First-principles data

Compound	Space group	System	Method	Result
cubic ZrFeCo4	#216	(001) plane strained biaxially by -2.4%	PBEsol	crystal density 8.884 g/cm³; avg. NN distance r_NN 2.408 angstrom; shortest bond length from Co to its first coordination sphere 2.263 angstrom; longest Co bond length in the first coordination shell 2.354 angstrom; (001) out-of-plane strain 2.620 %
monoclinic KLiTeBr4Cl2	#5	-	PBEsol	crystal density 3.293 g/cm³; avg. NN distance r_NN 2.669 angstrom; cell length a 6.787 angstrom; b 11.87 angstrom; c-axis lattice parameter 7.065 angstrom; interaxial angle β in the conventional cell 91.47 deg
orthorhombic Al2AsSb	#39	-	r2SCAN	crystal density 4.000 g/cm³; avg. NN distance r_NN 2.517 angstrom; cell length a 8.401 angstrom; b 8.387 angstrom; c-axis lattice parameter 11.81 angstrom; average Al-site bond length (4 nearest neighbors) 2.569 angstrom
orthorhombic Ba3ZnO4	#38	-	HSE06	crystal density 5.060 g/cm³; avg. NN distance r_NN 2.276 angstrom; cell length a 4.011 angstrom; b 9.885 angstrom; c-axis lattice parameter 8.962 angstrom; average Zn-site bond length (4 nearest neighbors) 2.116 angstrom
AgCuHgGeSe4	Ama2	-	r2SCAN	crystal density 6.277 g/cm³; avg. NN distance r_NN 2.445 angstrom; cell length a 8.645 angstrom; b 8.260 angstrom; c-axis lattice parameter 11.27 angstrom
GaAlTe2	I4/mcm	-	r2SCAN	crystal density 5.044 g/cm³; avg. NN distance r_NN 2.819 angstrom; cell length a 8.306 angstrom; c-axis lattice parameter 6.718 angstrom; average Te-site bond length (2 nearest neighbors) 2.639 angstrom
tetragonal Ti3NbRu3Co	#99	-	r2SCAN	crystal density 8.569 g/cm³; avg. NN distance r_NN 2.644 angstrom; cell length a 3.065 angstrom; c-axis lattice parameter 12.35 angstrom; average Nb-site bond length (14 nearest neighbors) 2.864 angstrom
Mn2Fe3Pt2Co	Pmm2	-	PBEsol	crystal density 11.79 g/cm³; avg. NN distance r_NN 2.534 angstrom; cell length a 3.120 angstrom; b 5.702 angstrom; c-axis lattice parameter 5.751 angstrom; average Co-site bond length (12 nearest neighbors) 2.658 angstrom
monoclinic IrPb2	#12	-	r2SCAN	crystal density 14.32 g/cm³; avg. NN distance r_NN 2.818 angstrom; cell length a 10.13 angstrom; b 4.018 angstrom; c-axis lattice parameter 8.100 angstrom; interaxial angle β in the conventional cell 121.4 deg
tetragonal Np2Rh2Al	#127	-	PBEsol	crystal density 12.48 g/cm³; avg. NN distance r_NN 2.675 angstrom; cell length a 7.050 angstrom; c-axis lattice parameter 3.784 angstrom; average Al-site bond length (4 nearest neighbors) 2.662 angstrom
monoclinic CaSeF	#12	-	HSE06	crystal density 3.495 g/cm³; avg. NN distance r_NN 2.253 angstrom; cell length a 6.793 angstrom; b 5.309 angstrom; c-axis lattice parameter 7.358 angstrom; interaxial angle β in the conventional cell 98.61 deg
orthorhombic Cu2TiSe2Te	#44	-	r2SCAN	crystal density 5.441 g/cm³; avg. NN distance r_NN 2.432 angstrom; cell length a 4.059 angstrom; b 11.87 angstrom; c-axis lattice parameter 5.833 angstrom; average Ti-site bond length (4 nearest neighbors) 2.531 angstrom